{"formula": "amorphous oxide of Ga and Zn in the atomic ratio 2:1", "case": "Ga atom (bonded to 4 O; 3.67 Å from the defect) at an O vacancy holding two H (charge +2; as one H on metal and a hydroxyl; the missing O was bonded to 2 Ga and 1 Zn; nearest metals Ga at 1.8 Å, Ga at 1.9 Å, Zn at 3.2 Å, Ga at 3.4 Å and Ga at 3.5 Å)", "xc": "r²SCAN", "remark": "not checked against measurements; a learned potential made the glass; without the cell's charged background, about 0.2 eV higher per unit of positive charge; with the core hole its sign may differ", "initial-state contribution to the Ga 1s binding energy shift from the average over Ga atoms in the defect-free film [eV]": 0.17, "initial-state Ga 1s core-level shift (CLS) from the same atom's binding energy in the pristine structure [eV]": 0.22}
{"formula": "Cu_W substitutional defect at the (114) symmetric [1-10]-tilt grain boundary in C11b WSi2", "case": "substituting on the most compressed W site, one solute atom per 0.82 nm²", "xc": "r²SCAN", "remark": "not checked against measurements", "segregation energy relative to a substitutional site in bulk WSi2 (negative = favorable segregation) [eV]": -0.13}
{"formula": "reactant complex of the gas-phase abstraction Ni(EtCp)2 + CH3 → Ni(cyclo[C(CH2CH2)CHCHCHCH])(EtCp) + CH4", "case": "doublet", "xc": "PW6B95-D3(BJ)//ωB97X-D3(BJ)", "remark": "not checked against measurements", "ΔH(298 K) relative to separated reactants [kJ/mol]": -31.5}
{"formula": "non-crystalline In–Ga–Zn oxide with [In]:[Ga]:[Zn] = 3:1:2", "case": "O atom (bonded to 3 In and 1 Zn; 3.96 Å from the defect) at interstitial H (charge +1; as a hydroxyl; nearest metals Zn at 2.4 Å, In at 2.5 Å, Zn at 2.7 Å, In at 2.8 Å and Ga at 2.8 Å)", "xc": "r²SCAN", "remark": "not checked against measurements; a learned potential made the glass; without the cell's charged background, about 0.2 eV higher per unit of positive charge; with the core hole its sign may differ", "initial-state contribution to the O 1s binding energy shift from the average over O atoms in the defect-free film [eV]": -0.15, "initial-state O 1s core-level shift (CLS) from the same atom's binding energy in the pristine structure [eV]": 0.01}
{"formula": "gaseous CuCp(N2)", "case": "name: (cyclopentadienyl)(dinitrogen)copper", "xc": "G0W0@ωB97X-D3(BJ)//ωB97X-D3(BJ)", "remark": "not checked against measurements", "EB of occupied level 7 (numbered from the HOMO, degenerate levels grouped) [eV]": 13.4, "EB of occupied level 8 (numbered from the HOMO, degenerate levels grouped) [eV]": 16.6, "EB of occupied level 9 (numbered from the HOMO, degenerate levels grouped) [eV]": 17.1, "EB of occupied level 10 (numbered from the HOMO, degenerate levels grouped) [eV]": 17.2, "EB of occupied level 11 (numbered from the HOMO, degenerate levels grouped) [eV]": 17.5, "EB of occupied level 12 (numbered from the HOMO, degenerate levels grouped) [eV]": 20.6}
{"formula": "a free-standing (110) film of 6 cation layers cut from rutile (P42/mnm) TiO2", "case": "2×1 cell, bare, doped with 1 Mg for Ti and 1 O vacancy per 38 Å² cell, dopants in the second cation layer", "xc": "one-shot HSE06 on r²SCAN+rVV10 orbitals and geometries", "remark": "the same calculation in r2SCAN+rVV10 missed its lab check", "segregation energy relative to the film centre, negative if favourable [eV per Mg]": 0.074}
{"formula": "gaseous Zr(vinyl)(NMe2)3⁺", "case": "doublet, rearranged, cation of: tris(dimethylamido)(vinyl)zirconium", "xc": "ωB97X-D3(BJ)", "Zr Hirshfeld charge [e]": 0.66, "Hirshfeld spin density on Zr": 0.00}
{"formula": "amorphous SiO2 on (-201) β-Ga2O3", "case": "O atom (bonded to 3 Ga at 1.89 to 1.93 Å; 3.0 Å from the defect's centre; 1.4 Å into the β-Ga2O3 from the interface) at interstitial H (charge -1; 1.1 Å into the β-Ga2O3 from the interface) in a stack", "xc": "HSE06 ΔSCF", "remark": "atoms' shifts narrowly missed their lab check; one small model of the interface; includes a wider rearrangement of the stack; a lower structure may be missing", "O 1s core-level shift relative to the same atom in the defect-free structure [eV]": -0.23}
{"formula": "AlN, layered hexagonal, buckling suppressed by constraint, Hf dopant on 6.25% and compensating V_cation on 2.08% of cation sites", "case": "clamped to the wurtzite phase's (0001) plane at +1% biaxial strain, one quasi-random Al44Hf3N48 cell", "xc": "HSE06 on r²SCAN+rVV10 geometries", "remark": "not checked against measurements", "highest occupied level with respect to that of the wurtzite film, using the anions for alignment [eV]": 0.13, "CBM relative to the wurtzite film's CBM (anion-aligned) [eV]": 0.20}
{"formula": "HfZrO4", "sg": "Pc", "case": "Al on Zr's site next to interstitial H, net spin 1 μB at charge -1 and 0 μB at charge -2, in a metastable form at charge -1", "xc": "HISS", "remark": "one charge is never the lowest (negative U); such values missed their lab check", "classical (Franck-Condon) emission energy for radiative electron capture at charge -1 [eV]": 0.86, "vertical electron photoionization energy of the defect in charge state -2 [eV]": 5.53}
{"formula": "a parallel bilayer of CdCl2 on SnSe2 in AbC CaB stacking", "case": "sites lettered from the bottom, anions in capitals, strained to a common lattice", "xc": "HSE06-D3(BJ) on r²SCAN+rVV10 geometries", "remark": "not checked against measurements; sensitive to the layer spacing, which this method didn't relax", "relative energy with respect to AbC AbC stacking [meV per unit cell]": 86.79}
{"formula": "monoclinic ZrO2", "sg": "P21/c", "case": "Hf on Zr's site next to La on Zr's site, charge 0, spin 1/2, about C1 symmetry, nucleus: Zr with 7 O at 2.03 to 2.33 Å, 3.9 Å from the atom with the most spin", "xc": "PBEsol on HSE06 geometries", "remark": "a lower, rearranged state exists; the isotropic part is numerically unsure by about 3 MHz; the isotropic part lacks core polarization", "⁹¹Zr isotropic hyperfine coupling constant [MHz]": -1.81}
{"formula": "clean a-HfO2 slab", "case": "surface O atom (bonded to 2 Hf, and to Si of the adsorbate; 0.4 Å below the adsorbate-free surface's top heavy atom) beside reacted SiMe3Cl (split into C3H9Si (on O) and Cl (on Hf)), coverage 0.84 per nm²", "xc": "PBEsol ΔSCF on r²SCAN+rVV10 geometries", "remark": "its lab check passed, but had no case like this; one small patch, and a learned potential made the glass; other products may be lower", "binding energy Eb of the oxygen 1s level with respect to the vacuum level of the surface without adsorbates (calibrated to one measured line) [eV]": 536.33, "O 1s core-level shift with respect to the substrate line [eV]": 0.55}
{"formula": "Pd(111) at a terrace loading of 3.8 Cl/nm²", "case": "etch step *PdCl + *Cl → PdCl2(g) (the Pd is an adatom, and takes Cl from the terrace), 1.05 nm² cell", "xc": "rev-vdW-DF2//r²SCAN+rVV10", "remark": "not checked against measurements; its electronic state is in doubt", "ΔE to the adsorbed final state, prior to desorption [eV]": -0.40, "ΔEr to the lowest-energy adsorbed product found [eV]": -0.54}
{"formula": "alpha-AlF3 (01-12) slab with one surplus AlF3 formula unit on the surface", "case": "ligand transfer F* + TiCl4 → Cl* + TiFCl3, which hands Cl to the added Al atom (originally bonded to 5 F; already with 1 Cl in place of as many F), 1.92 nm² cell", "xc": "RPBE//r²SCAN+rVV10", "remark": "r2SCAN+rVV10 missed its lab check on barriers; a higher saddle may lie on the way; a lower path may exist; the barrier may be largely the molecule's release from another site", "reaction barrier with respect to the adsorbed reactant [eV]": 1.18, "transition-state energy relative to the separated reactants [eV]": 1.22, "ETS − E_products(ads) [eV]": 1.36, "overall barrier including desorption (largest rise from any state to a later one) [eV]": 1.22}
{"formula": "amorphous oxide of In and Ga in the atomic ratio 1:1", "case": "In atom (bonded to 5 O at 2.04 to 2.29 Å), defect-free, quenched sample 5", "xc": "r²SCAN", "remark": "such values missed their lab check, which had only other elements; a learned potential made the glass", "¹¹⁵In quadrupolar coupling constant C_Q [MHz]": 198, "EFG tensor asymmetry": 0.69}
{"formula": "β-Si3N4(0001) with NH2 and NH coverages of 6.0 and 6.0 nm⁻²", "case": "etch step (*N)2(*NH)SiCl + HF(g) + H2O(g) → (*N)2SiClF···*NH2 + H2O(g) (HF adding across the Si-N back bond (to *NH), with H2O as the proton's relay), 1.50 nm² cell", "xc": "HSE06-D3(BJ)//r²SCAN+rVV10 with a CCSD(T) cluster correction", "remark": "r2SCAN+rVV10 missed its lab check on barriers", "reaction barrier measured from the adsorbed initial state [eV]": 1.93, "transition-state energy relative to the separated reactants [eV]": 0.62, "ΔE‡_rev (from an intermediate) [eV]": 1.06}
{"formula": "CuCl(110) facet", "case": "reaction Cu* + Cl* + 2 SMe2(g) → Cu vacancy + CuCl(SMe2)2(g) at a top Cu atom (originally bonded to 3 Cl), 1.60 nm² cell", "xc": "RPBE//r²SCAN+rVV10", "remark": "not checked against measurements; the whole slab distorted, so it may not be the real surface", "overall reaction energy, normalized per atom removed [eV]": -0.20}
{"formula": "beta-Ga2O3", "sg": "C2/m", "case": "Be on Ga's site next to Hf on Ga's site, in its lowest form at each charge", "xc": "HSE06", "remark": "its two charges lie on unlike sites or axes; not checked against measurements", "transition level ε(+1/0) measured from the VBM [eV]": 0.74, "pressure coefficient of ε(+1/0) − EV [meV/GPa]": -15, "pressure coefficient of the depth of the (+1/0) charge transition level below the conduction band edge [meV/GPa]": 61}
{"formula": "hydroxylated anatase TiO2(001), with 4.7 terminal OH per nm²", "case": "reaction O-H* + O-Ti(OMe)3* → (O)2Ti(OMe)2* + MeOH (later ligand exchange; following O-H* + Ti(OMe)4 → O-Ti(OMe)3* + MeOH; the grafted Ti is bonded to one O and one OH of the surface), 1.28 nm² cell", "xc": "r²SCAN+rVV10", "remark": "not checked against measurements; may be largely strain; other bonds change too", "reaction energy including product desorption [eV]": 1.16, "E_des of the gaseous product [eV]": 0.53}
{"formula": "aqueous conversion of [Pd(SO4)(OH)(H2O)2]⁻ (square planar, singlet, ligand bound by 1 sulfuryl O) to [Pd(SO4)(OH)(H2O)]⁻ (square planar, singlet, ligand bound by 2 sulfuryl O)", "case": "balanced by liquid water; ligand, in any protonation state: sulfate", "xc": "ωB97M-V/SMD//B3LYP-D4 with no outer waters", "remark": "not checked against measurements", "standard ΔG at 25 °C [kJ/mol]": 2.2}
{"formula": "single Sb adatom on clean NiAl(110)", "xc": "transition-state theory on rev-vdW-DF2 with r²SCAN+rVV10's prefactor", "remark": "the same calculation in r2SCAN+rVV10 missed its lab check on barriers", "per-path rate constant for hopping in the direction with the second-lowest barrier at 25 °C [s⁻¹]": 510, "per-path rate constant for hopping in the direction with the second-lowest barrier at 100 °C [s⁻¹]": 42000, "per-path rate constant for hopping in the direction with the second-lowest barrier at 250 °C [s⁻¹]": 6.5e+06, "per-path rate constant for hopping in the direction with the second-lowest barrier at 400 °C [s⁻¹]": 1.1e+08}
{"formula": "cubic indium oxide", "case": "N(O)-Sn(In) associate, charge +1, spin 1/2, on the In site with 6 O at a mean 2.18 Å, about C1 symmetry, nucleus: Sn with 5 O at 2.07 to 2.11 Å and 1 N at 2.12 Å, part of the defect, 2.12 Å from the atom with the most spin", "xc": "r²SCAN on HSE06 geometries", "∫(ρ↑ − ρ↓) dV over the atom's Voronoi cell [electrons]": -0.007}
{"formula": "gas-phase oxidative addition of CH3OH at Ru(cod)(CO)2 to form RuH(CH3O)(cod)(CO)2", "case": "cod: 1,5-cyclooctadiene", "xc": "transition-state theory with Eckart tunneling on ωB97M-V//ωB97X-D3(BJ)", "remark": "this method missed its lab check on rates; may be far slower at low pressure", "log₁₀[k∞(100 °C)/(cm³ molec⁻¹ s⁻¹)]": -23.4, "log₁₀[k∞(200 °C)/(cm³ molec⁻¹ s⁻¹)]": -21.8, "log₁₀[k∞(300 °C)/(cm³ molec⁻¹ s⁻¹)]": -20.7, "log₁₀[k∞(400 °C)/(cm³ molec⁻¹ s⁻¹)]": -19.8}